DFT results

- monoclinic HfO2 (P21/c), Al on Hf's site next to a vacancy of O, charge +1, on the O site with 3 Hf at 2.04 to 2.14 Å, atom: Hf with 6 O at 2.02 to 2.20 Å, 2.3 Å from the defect: PBEsol ΔSCF on r2SCAN geometries (remark: such values missed their lab check, which had only other elements; the frozen core may make Hf's shifts 10 to 20% too large) binding-energy shift of the Hf 4f photoemission peak from its position in the defect-free material 0.43 eV